{"formula": "CrVBr6", "case": "atomically thin sheet", "xc": "DFT-PBE", "remark": "doubtful: it includes the strain energy of another functional's geometry", "formation enthalpy [eV/atom]": -0.95}
{"formula": "1T-VS2", "sg": "P-3m1", "case": "sheet, 1 layer", "xc": "r2SCAN+D3(BJ)", "formation enthalpy [eV/atom]": -0.97}
{"formula": "Mg3ZnI8", "sg": "P-3m1", "xc": "rev-vdW-DF2", "formation enthalpy [eV/atom]": -1.23}
{"formula": "ordered Hf0.5Zr0.5N", "sg": "Pmma, No. 51", "xc": "revPBE", "remark": "doubtful: it includes the strain energy of another functional's geometry", "formation enthalpy [eV/atom]": -1.52}
{"formula": "AuNiSn", "sg": "I4/mmm", "xc": "PET-OMat-S (machine-learned potential)", "formation enthalpy [eV/atom]": -0.13}
{"formula": "Al14PtNi", "sg": "Cmmm, No. 65", "xc": "PBE+rVV10L", "remark": "doubtful: it includes the strain energy of another functional's geometry", "formation enthalpy [eV/atom]": -0.19}
{"formula": "CuPt-ordered GaAs0.5Sb0.5", "xc": "DFT-PBE", "remark": "doubtful: it includes the strain energy of another functional's geometry", "formation enthalpy [eV/atom]": -0.22}
{"formula": "AlCu2BSe4", "sg": "I-4, No. 82", "xc": "PET-OMat-S (machine-learned potential)", "formation enthalpy [eV/atom]": -0.35}
{"formula": "ilmenite-type ZnGeO3", "xc": "DFT-PBE", "formation enthalpy [eV/atom]": -1.55}
{"formula": "CdAu3", "sg": "Pm-3m, No. 221", "xc": "PW91", "remark": "doubtful: it includes the strain energy of another functional's geometry", "formation enthalpy [eV/atom]": -0.14}
{"formula": "Pb3Se2Te", "sg": "C2/c, No. 15", "xc": "PET-OMAD-S (machine-learned potential)", "formation enthalpy [eV/atom]": -0.47}
{"formula": "CaI2", "sg": "Pnnm, No. 58", "xc": "DFT-PBEsol", "formation enthalpy [eV/atom]": -1.79, "expt.": "CaI2 (P-3m1): formation enthalpy -535 kJ/mol, or -1.85 eV/atom (298 K)"}
{"formula": "WMoTe4", "case": "sheet", "xc": "DFT-PBEsol", "formation enthalpy [eV/atom]": -0.17}
{"formula": "BAl2N3", "sg": "Cm", "xc": "MACE-MPA-0 (machine-learned potential)", "formation enthalpy [eV/atom]": -1.16}
{"formula": "Pd3Rb2Te4", "sg": "Fddd, No. 70", "xc": "DFT-PBE", "formation enthalpy [eV/atom]": -0.65}
{"formula": "ordered Hf0.5Zr0.5Se2", "sg": "I-4m2, No. 119", "xc": "DFT-PBE", "remark": "doubtful: it includes the strain energy of another functional's geometry", "formation enthalpy [eV/atom]": -1.18}
{"formula": "B20 CoGe", "sg": "P2_13, No. 198", "xc": "PET-OMat-S (machine-learned potential)", "formation enthalpy [eV/atom]": -0.21}
{"formula": "RbK2B2Ta3O12", "sg": "Amm2, No. 38", "xc": "DFT-PBEsol", "formation enthalpy [eV/atom]": -2.67}
{"formula": "Zn4Sr7BaS12", "sg": "Pm, No. 6", "xc": "DFT-PBE", "formation enthalpy [eV/atom]": -1.66}
{"formula": "ZrHfBr7Cl", "sg": "P1, No. 1", "xc": "PET-MAD-S 1.6+D3(BJ) (machine-learned potential)", "formation enthalpy [eV/atom]": -1.86}
{"formula": "SnTiCdZnO6", "sg": "R3, No. 146", "xc": "MACE-MPA-0 (machine-learned potential)", "formation enthalpy [eV/atom]": -2.02}
{"formula": "Al3Mo3Si2Ge", "sg": "C2, No. 5", "xc": "DFT-r2SCAN", "formation enthalpy [eV/atom]": -0.36}
{"formula": "SnPI", "sg": "Cm, No. 8", "xc": "DFT-PBEsol", "formation enthalpy [eV/atom]": -0.08}
{"formula": "PbInPtNa", "sg": "F-43m, No. 216", "xc": "DFT-PBEsol", "formation enthalpy [eV/atom]": -0.20}